CaLaTiWO₆ (space group Pc, #7) / r2SCAN+U / heat of formation -3.1 eV/atom